At the DFT (r2SCAN) level, an O atom (of a hydroxyl; neighbours Ga at 1.89 Å (which has 4 O), Zn at 2.01 Å (5 O); H at 0.971 Å; 0.97 Å from the defect) at interstitial H (charge +1; as a hydroxyl; nearest metals Zn at 2.2 Å, Ga at 2.4 Å, In at 2.7 Å, Ga at 2.8 Å and In at 2.9 Å) in non-crystalline InGaZnO4 (remark: such values missed their lab check; a learned potential made the glass) shows a ¹⁷O quadrupolar coupling constant C_Q of -6.40 MHz and an electric-field-gradient (EFG) asymmetry η of 0.49.